First-principles data

DFT (PBEsol) gives monoclinic MoV3S8 (C2/m) an E_form of -0.82 eV atom⁻¹.
hybrid DFT (HSE06) predicts that rhombohedral FeScO3 (R32) (at 4 GPa) has a calculated energy band gap of 4.05 eV.
SevenNet-0 (machine-learned potential) gives tetragonal Mg2ZnO3 (I4/mmm) (+1.6% equibiaxial strain in (001), other strain components zero) an E_strain of 5.316 meV atom⁻¹ and a mean biaxial stress (tension positive) of 5.234 GPa.
DFT (r2SCAN) predicts that CdHgSTe (R3m) has a lowest zone-center optical phonon frequency (negative if imaginary) of 20.91 1/cm.
CHGNet 0.3.0+D3(BJ) (machine-learned potential) gives Ba2TiSnO6 (Pmm2) (-2% biaxial strain in the (001) plane) an E_strain of 9.934 meV atom⁻¹ and a mean biaxial stress (tension positive) of -5.973 GPa.
rVV10 predicts that a sheet of TeMoO6 (on the lattice of WMoO6) (remark: doubtful) has a CBM depth below vacuum of 8.19 eV.
hybrid DFT (HSE06) predicts that monoclinic SnPbSeTe (Pm) has a calculated E_g (direct) of 0.210 eV.
PBE+D3(BJ) gives TiMoSSe3 (P3m1) an electronic density of states near the Fermi level (within about 0.2 eV) of 0.207 states/eV per atom.